compound	space group	functional	result
HfLa$_3$S$_8$Tl$_3$	R-3m, #166	r2SCAN + SOC	valence spin splitting 0.00 meV; valence spin splitting coefficient α 0.00 eV Å; conduction spin splitting 0.00 meV; conduction spin splitting coefficient α 0.00 eV Å
C$_{12}$H$_{10}$O$_2$S$_2$	P2$_1$/c, #14	r2SCAN + SOC	valence spin splitting 0.00 meV; valence spin splitting coefficient α 0.00 eV Å; conduction spin splitting 0.00 meV; conduction spin splitting coefficient α 0.00 eV Å
S	Fddd, #70	r2SCAN + SOC	valence spin splitting 0.00 meV; valence spin splitting coefficient α 0.00 eV Å; conduction spin splitting 0.00 meV; conduction spin splitting coefficient α 0.00 eV Å
Na$_3$O$_4$RbSn	I4$_1$/a, #88	r2SCAN + SOC	valence spin splitting 0.00 meV; valence spin splitting coefficient α 0.00 eV Å; conduction spin splitting 0.00 meV; conduction spin splitting coefficient α 0.00 eV Å
CaO$_6$V$_2$	C2/m, #12	r2SCAN + SOC	valence spin splitting 0.00 meV; valence spin splitting coefficient α 0.00 eV Å; conduction spin splitting 0.00 meV; conduction spin splitting coefficient α 0.00 eV Å
C6H7ClINO4	P-1	r2SCAN + SOC	valence spin splitting 0.00 meV; valence spin splitting coefficient α 0.00 eV Å; conduction spin splitting 0.00 meV; conduction spin splitting coefficient α 0.00 eV Å
AcBr$_3$	P6$_3$/m, #176	r2SCAN + SOC	valence spin splitting 0.00 meV; valence spin splitting coefficient α 0.00 eV Å; conduction spin splitting 0.00 meV; conduction spin splitting coefficient α 0.00 eV Å
C20H16Cd2N10O16	P-1	r2SCAN + SOC	valence spin splitting 0.00 meV; valence spin splitting coefficient α 0.00 eV Å; conduction spin splitting 0.00 meV; conduction spin splitting coefficient α 0.00 eV Å
Cl$_6$H$_{12}$N$_4$PtSn	Cmce, #64	r2SCAN + SOC	valence spin splitting 0.00 meV; valence spin splitting coefficient α 0.00 eV Å; conduction spin splitting 0.00 meV; conduction spin splitting coefficient α 0.00 eV Å
Ga$_2$LiNaSe$_4$	I-4, #82	r2SCAN + SOC	valence spin splitting 4 meV; valence spin splitting coefficient α 0.15 eV Å; conduction spin splitting 0.00 meV
SrAgBiTe3	P21/m	r2SCAN + SOC	valence spin splitting 0.00 meV; valence spin splitting coefficient α 0.00 eV Å; conduction spin splitting 0.00 meV; conduction spin splitting coefficient α 0.00 eV Å
Bi$_2$O$_6$Sr	P6$_3$/mcm, #193	r2SCAN + SOC	valence spin splitting 0.00 meV; valence spin splitting coefficient α 0.00 eV Å; conduction spin splitting 0.00 meV; conduction spin splitting coefficient α 0.00 eV Å
AsInS$_3$	Pnma, #62	r2SCAN + SOC	valence spin splitting 0.00 meV; valence spin splitting coefficient α 0.00 eV Å; conduction spin splitting 0.00 meV; conduction spin splitting coefficient α 0.00 eV Å
Ca2SiF8	C2/m	r2SCAN + SOC	valence spin splitting 0.00 meV; valence spin splitting coefficient α 0.00 eV Å; conduction spin splitting 0.00 meV; conduction spin splitting coefficient α 0.00 eV Å
Br$_2$F$_4$PtRb$_2$	I4/mmm, #139	r2SCAN + SOC	valence spin splitting 0.00 meV; valence spin splitting coefficient α 0.00 eV Å; conduction spin splitting 0.00 meV; conduction spin splitting coefficient α 0.00 eV Å
Ac$_4$F$_2$O$_2$S$_3$	P-3m1, #164	r2SCAN + SOC	valence spin splitting 0.00 meV; valence spin splitting coefficient α 0.00 eV Å; conduction spin splitting 0.00 meV; conduction spin splitting coefficient α 0.00 eV Å
Cs$_3$KMo$_2$S$_8$	P-3m1, #164	r2SCAN + SOC	valence spin splitting 0.00 meV; valence spin splitting coefficient α 0.00 eV Å; conduction spin splitting 0.00 meV; conduction spin splitting coefficient α 0.00 eV Å
C$_{20}$H$_{11}$ClN$_2$O$_3$	P-1, #2	r2SCAN + SOC	valence spin splitting 0.00 meV; valence spin splitting coefficient α 0.00 eV Å; conduction spin splitting 0.00 meV; conduction spin splitting coefficient α 0.00 eV Å
HfI$_2$S$_2$	C2/m, #12	r2SCAN + SOC	valence spin splitting 0.00 meV; valence spin splitting coefficient α 0.00 eV Å; conduction spin splitting 0.00 meV; conduction spin splitting coefficient α 0.00 eV Å
CsS$_2$SeTi	P-1, #2	r2SCAN + SOC	valence spin splitting 0.00 meV; valence spin splitting coefficient α 0.00 eV Å; conduction spin splitting 0.00 meV; conduction spin splitting coefficient α 0.00 eV Å
Fe(C$_4$H$_4$N$_8$)(SCN)$_2$·2H$_2$O	P-1, #2	r2SCAN + SOC	valence spin splitting 0.00 meV; valence spin splitting coefficient α 0.00 eV Å; conduction spin splitting 0.00 meV; conduction spin splitting coefficient α 0.00 eV Å
SnH$_6$C$_2$OSF$_2$	P-1, #2	r2SCAN + SOC	valence spin splitting 0.00 meV; valence spin splitting coefficient α 0.00 eV Å; conduction spin splitting 0.00 meV; conduction spin splitting coefficient α 0.00 eV Å
BaZnSnF6	P3	r2SCAN + SOC	valence spin splitting 2 meV; conduction spin splitting 4 meV; conduction spin splitting coefficient α 0.15 eV Å
Sr2OTe	Cmcm	r2SCAN + SOC	valence spin splitting 0.00 meV; valence spin splitting coefficient α 0.00 eV Å; conduction spin splitting 0.00 meV; conduction spin splitting coefficient α 0.00 eV Å
InS	R3m	r2SCAN + SOC	valence spin splitting 1 meV; conduction spin splitting 160 meV
LaLu$_3$S$_6$	P2$_1$/m, #11	r2SCAN + SOC	valence spin splitting 0.00 meV; valence spin splitting coefficient α 0.00 eV Å; conduction spin splitting 0.00 meV; conduction spin splitting coefficient α 0.00 eV Å
CdGa$_2$I$_6$	R3, #146	r2SCAN + SOC	valence spin splitting 6 meV; valence spin splitting coefficient α 0.13 eV Å; conduction spin splitting 16 meV; conduction spin splitting coefficient α 0.30 eV Å
BaBe$_2$N$_2$	I4/mcm, #140	r2SCAN + SOC	valence spin splitting 0.00 meV; valence spin splitting coefficient α 0.00 eV Å; conduction spin splitting 0.00 meV; conduction spin splitting coefficient α 0.00 eV Å
AgCaS$_3$Sc	P2$_1$/m, #11	r2SCAN + SOC	valence spin splitting 0.00 meV; valence spin splitting coefficient α 0.00 eV Å; conduction spin splitting 0.00 meV; conduction spin splitting coefficient α 0.00 eV Å
HgTe$_2$Zn	R3m, #160	r2SCAN + SOC	valence spin splitting 0.00 meV; valence spin splitting coefficient α 0.09 eV Å; conduction spin splitting 0.00 meV; conduction spin splitting coefficient α 0.36 eV Å
K$_2$O$_5$Ti$_2$	C2/m, #12	r2SCAN + SOC	valence spin splitting 0.00 meV; valence spin splitting coefficient α 0.00 eV Å; conduction spin splitting 0.00 meV; conduction spin splitting coefficient α 0.00 eV Å
Cr$_2$CsLuO$_8$	P-3m1, #164	r2SCAN + SOC	valence spin splitting 0.00 meV; valence spin splitting coefficient α 0.00 eV Å; conduction spin splitting 0.00 meV; conduction spin splitting coefficient α 0.00 eV Å